Compound	Symmetry	Method	Result
SrAu2SnS4	I222, No. 23	vdW-DF-cx	ρ 6.17 g/cm3; energy relative to the most stable decomposition products 68 meV per atom
RbKCu2Se4	P4/m, No. 83	DFT (r2SCAN)	ρ 4.37 g/cm3; energy relative to the most stable decomposition products 35 meV per atom
KInTe2	I4/mcm, No. 140	r2SCAN+rVV10	ρ 5.01 g/cm3; energy relative to the most stable decomposition products -95 meV per atom; cohesive energy 3.03 eV atom⁻¹
K2Li3In3O7	P31m, No. 157	DFT (r2SCAN)	ρ 4.78 g/cm3; energy relative to the most stable decomposition products 68 meV per atom; cohesive energy 4.05 eV atom⁻¹